DFT results

With ωB97X-D3(BJ), we obtain for the gas-phase protolysis Sn(CH3)2Cl2 + HCl → Sn(CH3)Cl3 + CH4 a S(products) − S(reactants) at 298 K and 1 bar of -13.0 J/(mol K) and a zero-point energy correction to the reaction enthalpy of 7.9 kJ/mol. With ωB97X-D3(BJ), we obtain for the gas-phase oxygen transfer Rh(Me-amd)(CO)2 + N2O → RhO(Me-amd)(CO)2 + N2 (Me-amd: N,N'-dimethylacetamidinate) (remark: a species has a lower, rearranged form) a S(products) − S(reactants) at 298 K and 1 bar of 8.6 J/(mol K) and a zero-point energy correction to the reaction enthalpy of -9.5 kJ/mol. With ωB97X-D3(BJ), we obtain for the gas-phase abstraction Ru(acac)2(CO)2 + OH → Ru(CH3C(O)CHC(CH2)O)(acac)(CO)2 + H2O (acac: acetylacetonate) a S(products) − S(reactants) at 298 K and 1 bar of 7.3 J/(mol K) and a zero-point energy correction to the reaction enthalpy of -1.4 kJ/mol. With ωB97X-D3(BJ), we obtain for the formation of Mo(N(CH$_{3}$)$_{2}$)F$_{5}$ and SiH$_{3}$F from MoF$_{6}$ and SiH$_{3}$N(CH$_{3}$)$_{2}$ by gas-phase ligand exchange a S(products) − S(reactants) at 298 K and 1 bar of 12.1 J/(mol K). With ωB97X-D3(BJ), we obtain for the gas-phase ligand exchange Ni(dmap)2 + Si2H6 → NiH(dmap) + CH3N(CH3)CH2CH(CH3)OSiH2SiH3 (dmap: 1-dimethylamino-2-propoxide) a S(products) − S(reactants) at 298 K and 1 bar of 61.2 J/(mol K) and a zero-point energy correction to the reaction enthalpy of -4.2 kJ/mol. With ωB97X-D3(BJ), we obtain for the gas-phase silylation Cu(dmap)2 + SiHCl3 → Cu(SiCl3)(dmap) + Hdmap (Hdmap: 1-dimethylamino-2-propanol, dmap: 1-dimethylamino-2-propoxide) a S(products) − S(reactants) at 298 K and 1 bar of 41.5 J/(mol K) and a zero-point energy correction to the reaction enthalpy of 5.4 kJ/mol. Calculations on the gas-phase protonolysis CpRh(CO)2 + CH$_{3}$OH → Rh(CH$_{3}$O)(CO)$_{2}$ + CpH with ωB97X-D3(BJ) yield a S(products) − S(reactants) at 298 K and 1 bar of 20.3 J/(mol K). With PBE0-D3(BJ), we obtain for the gas-phase reaction Hf(NHtBu)(OMe)3 → Hf(OMe)3 + NHtBu (remark: not checked against measurements) a reaction entropy at a temperature of 298 K and a pressure of 1 bar of 199 J/(mol K). With ωB97X-D3(BJ), we obtain for the exchange reaction Al(CH$_{3}$)$_{2}$Cl(g) + BBr$_{3}$(g) → Al(CH$_{3}$)BrCl(g) + BBr$_{2}$CH$_{3}$(g) a S(products) − S(reactants) at 298 K and 1 bar of 9.9 J/(mol K) and a zero-point energy correction to the reaction enthalpy of 5.2 kJ/mol. With ωB97X-D3(BJ), we obtain for the gas-phase reaction Hf(N(CH3)2)4 + Si(NH2)4 → Hf(N(CH3)2)3(NH2) + Si(NH2)3(N(CH3)2) (second reactant: a molecular model of an amino group; surface modeled: silicon nitride) a S(products) − S(reactants) at 298 K and 1 bar of 29.1 J/(mol K) and a zero-point energy correction to the reaction enthalpy of -1.0 kJ/mol. Calculations on the gas-phase oxidative addition IrCl3 + SiH2Cl2 → Ir(SiH2Cl)Cl4 with ωB97X-D3(BJ) (remark: a species has a lower, rearranged form; an atom bridges the metal and another atom in the product) yield a S(products) − S(reactants) at 298 K and 1 bar of -174.4 J/(mol K) and a zero-point energy correction to the reaction enthalpy of 3.7 kJ/mol. With ωB97X-D3(BJ), we obtain for the gas-phase ligand exchange Sc(Me-amd)3 + BH3 → ScH(Me-amd)2 + BH2N(C(CH3)(NCH3))(CH3) (Me-amd: N,N'-dimethylacetamidinate) a S(products) − S(reactants) at 298 K and 1 bar of 37.5 J/(mol K) and a zero-point energy correction to the reaction enthalpy of 5.4 kJ/mol. With ωB97X-D3(BJ), we obtain for the gas-phase ligand transfer Sb(N(CH$_{3}$)$_{2}$)3 + Al(CH$_{3}$)$_{3}$ -> Sb(N(CH$_{3}$)$_{2}$)2(CH$_{3}$) + Al(N(CH$_{3}$)$_{2}$)(CH$_{3}$)$_{2}$ a S(products) − S(reactants) at 298 K and 1 bar of 6.1 J/(mol K) and a zero-point energy correction to the reaction enthalpy of 5.3 kJ/mol. Calculations on the gas-phase formation of WH$_{2}$Cl$_{3}$ and HCl from WHCl$_{4}$ and H$_{2}$ by protonolysis with ωB97X-D3(BJ) (remark: a structure keeps a stray imaginary mode) yield a S(products) − S(reactants) at 298 K and 1 bar of 37.3 J/(mol K) and a zero-point energy correction to the reaction enthalpy of 5.0 kJ/mol. Calculations on the gas-phase silylation Cu(iPr-amd) + SiH4 → Cu(SiH3) + HiPr-amd (HiPr-amd: N,N'-diisopropylacetamidine, iPr-amd: N,N'-diisopropylacetamidinate) with ωB97X-D3(BJ) yield a S(products) − S(reactants) at 298 K and 1 bar of 31.1 J/(mol K). Calculations on Ir(cod)Cp(g) + N$_{2}$H$_{4}$(g) → Ir(NH$_{2}$NH)(cod)(g) + CpH(g) (cod: 1,5-cyclooctadiene) with ωB97X-D3(BJ) yield a S(products) − S(reactants) at 298 K and 1 bar of 11.5 J/(mol K) and a zero-point energy correction to the reaction enthalpy of -4.5 kJ/mol.